Simulation summary

We ran r2SCAN ΔSCF on r2SCAN+rVV10 geometries on a surface Hf atom (bonded to 6 O, and to Cl of the adsorbate; 1.1 Å below the adsorbate-free surface's top heavy atom) beside reacted TiCl4 (split into Cl3Ti (on Hf and O) and Cl (on Hf)) on bare monoclinic HfO2(001) (coverage 0.95 per nm²) (remark: its lab check passed, but had no case like this; the surface is metastable, as it has a lower form; other products may be lower; less sure for a transition metal in a compound) and found that its Hf 4f7/2 relative binding energy (substrate line set to zero) is -0.14 eV, its ΔBE_initial(Hf 4f7/2) vs. substrate peak is -0.22 eV and its final-state component of the Hf 4f7/2 CLS (referenced to the substrate line) is 0.08 eV.